Calculated properties

formula; case; functional; remark; Al 2p3/2 core-level shift (CLS) referenced to Al coordinated by 2 C and Cl in the free AlMe2Cl molecule, aligned to the vacuum level by adding the adsorbate-free surface's work function [eV]
bare Mo(110); "Al atom (in C2H6Al; bonded to 2 C, and to 3 Mo of the surface) of reacted AlMe2Cl (split into C2H6Al (on Mo) and Cl (on Mo)), coverage 0.89 per nm²"; RPBE ΔSCF on r²SCAN+rVV10 geometries; "not checked against measurements; other products may be lower"; -3.64